{"compound": "hexagonal carborundum", "space_group": "P63mc, #186", "system": "interstitial Na at the (4,1) stacking fault on the (0001) plane, polytype 4H, Zhdanov numbers along the outward normal of the Si face, net charge +1", "method": "HSE06 on r²SCAN geometries (VASP)", "remark": "not checked against measurements; uncertain by about 0.005 eV from the potential step across the fault", "ΔE_seg (most stable site in or adjacent to the polar fault vs. the side where the guest is lower in energy, < 0 if bound) [eV]": 0.121}
{"compound": "cubic aluminium", "space_group": "Fm-3m, #225", "system": "Al-site Mg at the (111) ISF", "method": "RPBE on rescaled r²SCAN geometries (VASP)", "remark": "not checked against measurements", "segregation energy at the site closest to the fault plane (negative = bound) [eV]": -0.021}
{"compound": "hexagonal elemental ruthenium", "space_group": "P63/mmc, #194", "system": "substitutional Hf solute on the Ru site at the (0001) growth fault (I1)", "method": "RPBE on r²SCAN geometries", "remark": "not checked against measurements", "segregation energy at the site closest to the fault plane (negative = bound) [eV]": -0.362}
{"compound": "cubic columbium", "space_group": "Im-3m, #229", "system": "Nb-site Ir at the energy barrier top for 1/2[1-11] shear on (110)", "method": "RPBE on r²SCAN geometries", "remark": "not checked against measurements", "segregation energy at the site closest to the fault plane (negative = bound) [eV]": 0.292, "E_seg at the most stable site near the fault, negative for binding [eV]": 0.026}
{"compound": "cubic wolfram", "space_group": "Im-3m, #229", "system": "W-site Ge at the energy barrier top for 1/2[1-11] shear on (110)", "method": "RPBE on r²SCAN geometries", "remark": "not checked against measurements", "segregation energy at the site closest to the fault plane (negative = bound) [eV]": -0.923}
{"compound": "cubic indium monoarsenide", "space_group": "F-43m, #216", "system": "Sb substituting for As at the (110) antiphase boundary, after a lateral shift from the ideal structure, charge state 0", "method": "r²SCAN", "remark": "not checked against measurements; the reference site may not be converged", "segregation energy at the site closest to the fault plane (negative = bound) [eV]": -0.199}
{"compound": "Co/Si-terminated CoSi(100) with one Si atom in the outermost plane replaced by Hf", "method": "RPBE on rescaled rev-vdW-DF2 geometries", "remark": "the same calculation in rev-vdW-DF2 missed its lab check on pure metals", "solute segregation energy (zero at the corresponding site 4.4 Å deep, negative where this site is more stable) [eV]": -0.86}
{"compound": "cubic ruthenium monoaluminide", "space_group": "Pm-3m, #221", "system": "W substituting for Al at the (110) antiphase boundary, 1/2[1-11] shift, after a sideways translation away from the ideal geometry", "method": "PBEsol on r²SCAN geometries", "remark": "not checked against measurements", "segregation energy at the site closest to the fault plane (negative = bound) [eV]": 0.282, "E_seg at the most stable site near the fault, negative for binding [eV]": 0.021}
{"compound": "cubic metallic rhodium", "space_group": "Fm-3m, #225", "system": "Rh-site Ir at the (111) ISF", "method": "PBEsol on r²SCAN geometries", "remark": "not checked against measurements", "segregation energy at the site closest to the fault plane (negative = bound) [eV]": 0.017, "E_seg at the most stable site near the fault, negative for binding [eV]": -0.001}
{"compound": "hexagonal indium mononitride", "space_group": "P63mc, #186", "system": "Te substituting for N at the I2 intrinsic stacking fault on (0001), defect charge of +1", "method": "HSE06 on r²SCAN geometries", "remark": "not checked against measurements", "dopant segregation energy at the site closest to the fault plane, taken from the side of the polar fault with the lower dopant energy, negative values meaning segregation is favored [eV]": -0.109}
{"compound": "GaAs", "space_group": "F-43m", "system": "Se on As's site at the intrinsic stacking fault on (111), charge +1", "method": "HSE06 on r²SCAN geometries (VASP)", "remark": "not checked against measurements; uncertain by about 0.005 eV from the potential step across the fault", "dopant segregation energy at the site closest to the fault plane, taken from the side of the polar fault with the lower dopant energy, negative values meaning segregation is favored [eV]": -0.021}
{"compound": "cubic gold", "space_group": "Fm-3m, #225", "system": "Cd solute atom at an Au lattice site, coherent TB on (111),", "method": "r²SCAN (VASP)", "remark": "not checked against measurements", "segregation energy at the site closest to the fault plane (negative = bound) [eV]": -0.023}